DFT results

formula	space group	system	method	remark	result
RbTl₂NbSe₄	I-42m, no. 121	-	LDA	-	volume 29.3 Å³ per atom
TaSnSSe₃	Pm, no. 6	2D sheet, number of layers: 2	r²SCAN+D3(BJ)	-	mean distance to the nearest neighbour 2.564 Å; height between the outermost atoms 9.151 Å; mean spacing of the layers 6.049 Å
Y₅Ir₄In(110) slab	P4/mmm, no. 123	film thickness 4.7 Å	PET-OMAD-S (machine-learned potential)	-	surface energy 1.13 J/m²
Ni₂AgIn	P-3m1, no. 164	-	PBEsol	-	formation energy 0.07 eV per atom
Ni₆In₂C	Fm-3m, no. 225	-	HSE06	doubtful: it includes the strain energy of another functional's geometry	formation energy -0.12 eV per atom
Ag₂ZnF₅	Cmcm, no. 63	-	LDA	-	formation energy -1.63 eV per atom
Zr₂Ru₃NiSi₃	Amm2, no. 38	-	MS1	-	formation energy -0.64 eV per atom
Hf₂Fe₂IrRhAlIn	I2₁2₁2₁, no. 24	-	PET-OMat-S (machine-learned potential)	-	bulk modulus 175 GPa
copper	-	substitutional manganese impurity, dopant: Mn, 6.25%	r2SCAN	-	lattice constant a 3.603 Å; mean distance from the doped site to its 12 nearest neighbours 2.566 Å; change in volume per atom 2.029 %
Ni₂Al₂Se₅	P-3m1, no. 164	2D sheet, number of layers: 2	r²SCAN+rVV10	not the ground state; doubtful	work function 3.91 eV
ScBi₂AlO₆	P2₁/c, no. 14	silicon-on-bismuth substitution, sublattice concentration 1/8	PBEsol	-	substitution energy -1.57 eV
Sr₂MnO₃Cl(100) slab	P4/nmm, no. 129	film thickness 7.7 Å	r2SCAN	-	largest spin moment on one atom 3.418 μB